Calculations on subsurface H interstitial in Rh(100) (1.7 H/nm², most stable site at a depth of 2.15–4.3 Å) with rev-vdW-DF2 yield a lowest of the three vibrational frequencies of H (host atoms fixed) of 597 cm-1, a vibrational wavenumber of H in the frozen host (intermediate mode of three) of 627 cm-1 and a wavenumber ν̃ of the highest of three localised hydrogen vibrations in a static lattice of 635 cm-1.
Calculations on subsurface H interstitial in Pt(111) (2.1 H/nm², most stable site at a depth of 2.15–4.3 Å) with rev-vdW-DF2 yield a lowest of the three vibrational frequencies of H (host atoms fixed) of 600 cm-1, a vibrational wavenumber of H in the frozen host (intermediate mode of three) of 839 cm-1 and a wavenumber ν̃ of the highest of three localised hydrogen vibrations in a static lattice of 872 cm-1.